DFT results

Crystal	Space group	Case	Functional	Remark	Result
PdNiGe2	Pmn21, no. 31	-	PET-OMat-S (machine-learned potential)	-	bulk modulus 122 GPa
TiAuCu2	P4/mmm	-	PET-OMat-S (machine-learned potential)	without LO-TO splitting	ω_max(Γ) 226 1/cm
RbSrCO3F	-	(11-20) thin film, slab thickness of about 8 Å	LAK	-	valence band maximum below the vacuum level 5.65 eV
VSeO4	P21/c, no. 14	Vac_Se×, vs. pure elements, 48 atoms/cell	optB88-vdW	doubtful: it includes the strain energy of another functional's geometry	energy of formation -1.59 eV
ScGa4Al3N8	Pm, no. 6	V_Ga× (site 1 of 4), 32-atom supercell	r2SCAN meta-GGA	doubtful: the cell, or its vacuum, may be too small for this result	average outward movement of the atoms coordinating the defect site 0.400 Å; maximum host-atom displacement 0.799 Å
SnSi2Ge3	P3m1, no. 156	(11-20) surface plane, slab thickness 8.0 Å, H-passivated	DFT (PBEsol)	-	E_vac − E_CBM 3.40 eV
TaGeSi	P3212, no. 153	(0001) surface plane, 11.2 Å thick film	DFT (PBE)	doubtful	N(E) within ~0.2 eV of E_F 0.669 states/eV per atom
LiAlS2	R3m, no. 160	(11-20) surface plane, 7.6 Å thick film	DFT (PBE)	-	mean nearest-neighbour (NN) spacing 2.231 Å; slab thickness between the outermost nuclei 6.594 Å; minimum atomic pair distance r_min 2.116 Å